Calculated properties

La-for-Al substitution in the TiN(001)/a-Al₂O₃/TiN(001) stack, distance 3.0 Å to the electrode's outermost atomic plane, interface 1, bonds to 4 O, 8.6×10¹³ cm⁻² by HSE06 (remark: one site in one model) -> Bader electrons gained by the electrode from the defect 0.00, QTAIM atomic charge of La 2.16 e
wurtzite aluminum nitride, Ca on the Al site, dopant-favourable growth limit, (Δμ_Ca, Δμ_Al) = (-1.15, -2.23) eV with respect to the elements by r2SCAN with HSE06 band edges + a polaron self-interaction correction (remark: not converged with the cell's size; not checked against measurements) -> defect formation energy of the 0 charge state for EF at the valence band edge 3.37 eV
α-quartz silica, interstitial Zn, ground-state configuration along the migration path by GGA-PBEsol (remark: a rival form or path lies close; not checked against measurements) -> minimum principal component of the elastic dipole tensor for q = 0 (positive = expansive) -0.2 eV, median of the three elastic dipole tensor eigenvalues for the defect with charge 0 (positive when the crystal tends to expand) 5.6 eV, largest principal value of the elastic dipole tensor in charge state 0 (positive for lattice expansion) 10.2 eV
gas-phase dissociative ionization e⁻ + Zr(OiPr)3 → Zr(OiPr)2⁺ + OiPr + 2 e⁻ by B2GP-PLYP-D3(BJ)//ωB97X-D3(BJ) (remark: not checked against measurements) -> thermochemical reaction threshold ΔE(0 K) 10.83 eV
tBuCOOH adsorbed on bare Ru(0001), coverage 0.99 × 10¹⁴ cm⁻², molecular state by vdW-DF2 -> shortest bond from adsorbate O to surface Ru 2.24 Å
amorphous In-Ga-Zn oxide (In:Ga:Zn = 2:1:1), In atom (bonded to 5 O; 3.46 Å from the defect) at interstitial H (charge -1; as H on metal; nearest metals Zn at 1.7 Å, Zn at 1.8 Å, In at 2.1 Å, In at 3.1 Å and In at 3.3 Å) by HSE06 on r2SCAN geometries (remark: such values missed their lab check, which had only other elements; a learned potential made the glass; usually not the lowest form at this charge) -> ¹¹⁵In NQCC (C_Q) -157 MHz
gas-phase dissociation BiPh⁻ → Bi⁻ + Ph by ωB97M-V//ωB97X-D3(BJ) (remark: not checked against measurements) -> fragmentation energy at 0 K 2.54 eV
amorphous In₂O₃, O atom (neighbours In at 2.08 Å (which has 5 O), In at 2.08 Å (5 O), In at 2.30 Å (6 O)), defect-free quenched configuration #3, spectral broadening 1 eV, measured ZnO peak used as the energy calibration standard by r2SCAN with half a core hole (remark: such values missed their lab check; a learned potential made the glass) -> O K-edge onset energy (σ = 0.25 Mb) 530.36 eV, spectral centroid Ec of the oxygen K-edge absorption in the range 528 to 548 eV 538.20 eV, energy of the 1st of 4 peaks in the oxygen K-edge X-ray absorption spectrum 532.7 eV, hν at the 2nd of 4 O K-edge absorption maxima 537.1 eV, O K-edge XANES peak position (peak 3 of 4) 539.5 eV, location of the 4th of 4 maxima in the O K-edge absorption cross-section 541.3 eV
clean Cu(111) surface after uptake of 13.7 Cl atoms/nm², surface unit cell of 0.66 nm² by r2SCAN+rVV10 (remark: a rebuilt layer, which a real surface needn't reach) -> mean Bader charge on the unmodified surface, lifted Cu bonded to 4 added Cl -0.03 e, post-modification mean Bader charge, lifted surface Cu bonded to 4 added Cl 0.76 e, avg. d(Cu–Cu) of intact backbonds before modification (lifted surface Cu bound to 4 added Cl) 2.518 Å, Cu–Cu distance following modification, averaged over the intact back bonds of a lifted surface Cu carrying 4 added Cl 2.685 Å
a-Si₃N₄ slab terminated by NH₂ (4.3 nm⁻²) and NH (4.3 nm⁻²), reaction N-H* + HfCl4 → N-HfCl3* + HCl at a full inhibitor layer of butylamine (bound by BuNH2 → C4H11N*; 1.7 per nm²), less one molecule per cell,, at a gas pressure of 10 Pa, in a 1.16 nm² simulation cell by transition-state theory on ωB97M-V//r2SCAN+rVV10 (remark: not checked against measurements; from a constrained structure, not a true saddle; its edge-sharing tetrahedra may be unusually reactive; one patch of a glass that a learned potential made; the products lie above the transition state; the slab has a lower form; with estimated vibrations) -> activation energy of the reaction from the adsorbed state, from the local Arrhenius slope at 250 °C 1.13 eV, log10 of the surface reaction rate constant relative to the adsorbed state, k in s⁻¹, T = 250 °C 2.2, log10 of the reaction probability at 250 °C 0.0
gaseous ScH(NHMe)2, name: hydridobis(methylamido)scandium by PBE0-D3(BJ)//ωB97X-D3(BJ) (remark: not checked against measurements) -> IE_v 8.14 eV, adiabatic ionisation energy to the rearranged cation 6.45 eV, adiabatic electron affinity EA_ad 0.30 eV, VDE (anion) 0.62 eV
substrate-free ZrO₂ film 5 cation layers thick, cut parallel to the (111) plane of the cubic Fm-3m crystal, at -3% biaxial strain, bare, held to its symmetry by r2SCAN+rVV10 (remark: not checked against measurements; keeps its phase only while its symmetry is held) -> layer-averaged cation Bader charge (cation layer 1 from the surface, mean of top and bottom) 2.69 e, layer-averaged cation Bader charge (cation layer 2 from the surface, mean of top and bottom) 2.71 e, layer-averaged cation Bader charge (cation layer 3 from the surface, mean of top and bottom) 2.71 e
the reaction Mo(PhEt)2* → Mo(cyclo[C(CHCH3)CHCHCHCHCH])(PhEt)* + H* on Mo(110) precovered with 9.1 H per nm², 1.75 nm² cell, PhEt: ethylbenzene by rev-vdW-DF2 (remark: this method missed its lab check on clean surfaces' barriers) -> activation energy from the adsorbed reactant 0.28 eV, difference in gas-referenced transition-state energy between the covered and clean surfaces (covered − clean) 0.19 eV
amorphous indium gallium zinc oxide with an atomic ratio of In:Ga:Zn = 4:2:3, O atom (bonded to 2 In and 1 Ga; 2.83 Å from the defect) at interstitial H (charge -1; as H on metal; nearest metals In at 1.8 Å, In at 2.0 Å, Ga at 2.1 Å, In at 2.6 Å and In at 3.5 Å) by HSE06 on r2SCAN geometries (remark: such values missed their lab check; a learned potential made the glass; usually not the lowest form at this charge) -> ¹⁷O quadrupole coupling constant (C_Q) 4.53 MHz
N_O in amorphous In-Ga-Zn-O (In:Ga:Zn = 1:1:2), O site, original bond lengths Ga–O 1.92 Å, Zn–O 1.94 and 2.03 Å, In–O 2.20 Å by HISS (remark: a learned potential made the glass; not checked against measurements, and a related check on crystals missed; one site in one model) -> trap depth Ec − Et (1+/1-) 1.49 eV, trap level Et − Ev (1+/1-) 1.88 eV
SiHF₂–MoSi₂(110) adsorption system (tetragonal substrate, molybdenum/silicon surface termination) by rev-vdW-DF2 -> adsorbate net charge from Bader charge analysis -0.35 e, work-function difference between the surface with and without the adsorbate, one adsorbate per 1.25 nm² 0.47 eV, maximum harmonic vibrational wavenumber of the adsorbate 1528 cm^-1
isolated neutral K–La atom pair, lowest electronic state found, head-on collision, vs. center-of-mass energy by scalar-relativistic Hartree-Fock (remark: not checked against measurements) -> minimum internuclear distance at a collision energy of 1000 eV 0.606 Å, minimum internuclear distance at a collision energy of 3000 eV 0.417 Å
isolated neutral S–Pd atom pair, most stable electronic state found, plus sign indicates excess positive charge on the Pd side by scalar-relativistic r2SCAN -> dipole at 2 Å internuclear separation 2.58 D
the gas-phase ligand exchange Ir(acac)(CO)2 + SiCl4 → IrCl(CO)2 + SiCl3OC(CH3)(CHC(CH3)(O)), acac: acetylacetonate by transition-state theory with Eckart tunneling on ωB97M-V//ωB97X-D3(BJ) (remark: not checked against measurements) -> log10(k∞/k_coll) at 100 °C -18.2, log10(k∞/k_coll) at 200 °C -15.6, log10(k∞/k_coll) at 300 °C -14.0, log10(k∞/k_coll) at 400 °C -12.8
amorphous indium gallium zinc oxide with an atomic ratio of In:Ga:Zn = 1:3:2, Ga atom (bonded to 5 O; 3.84 Å from the defect) at an O vacancy (charge 0; the missing O was bonded to 1 Ga and 3 Zn; nearest metals Zn at 1.4 Å, Ga at 1.6 Å, Zn at 2.0 Å, Zn at 2.0 Å and Ga at 3.1 Å) by HSE06 on r2SCAN geometries (remark: such values missed their lab check; a learned potential made the glass) -> NQCC C_Q for Ga-71 20.8 MHz
gaseous RuH2, name: ruthenium dihydride by ωB97M-V//ωB97X-D3(BJ) (remark: spin-contaminated) -> negative-ion energy change on relaxing from the neutral's geometry -0.46 eV
isolated neutral Mn–Pt atom pair, lowest electronic state found, relative to the separated-atom limit by scalar-relativistic CCSD(T) (remark: not checked against measurements; lacks spin-orbit coupling, which matters here; less sure, as one determinant describes the pair poorly) -> potential energy of interaction with the atoms 1.8 Å apart 0.772 eV, potential energy of interaction with the atoms 2 Å apart -1.706 eV
fluorine-terminated Ge(111) surface, reaction H2(g) + F* → H* + HF(g) (exchange with a surface group; the two bonds swap partners) at a surface Ge atom, surface cell area 1.25 nm² by r2SCAN+rVV10 -> ΔE_ZPE of the intrinsic activation barrier (adsorbed state → TS) 0.03 eV, zero-point energy correction to the transition-state energy relative to the separated reactants 0.08 eV, zero-point energy correction to the adsorption energy before reaction 0.04 eV, change in zero-point energy from the separated reactants to the separated products 0.12 eV
β-gallium oxide (C2/m, no. 12), Fe on the Ga site, charge +1, spin 2, on the Ga site with 6 O at a mean 2.00 Å, about C1 symmetry, nucleus: O with 1 Fe at 1.87 Å and 2 Ga at 1.88 Å, 1.87 Å from the atom with the most spin by DD-PBE0 on HSE06 geometries (remark: the ground state is unsure) -> ¹⁷O hyperfine coupling (Axx + Ayy + Azz)/3 -7.46 MHz, uniaxial hyperfine constant b of the oxygen-17 nucleus (A∥ = a + 2b) -2.56 MHz, ¹⁷O NQCC 6.84 MHz, net spin within the atom's Voronoi cell 0.045 electrons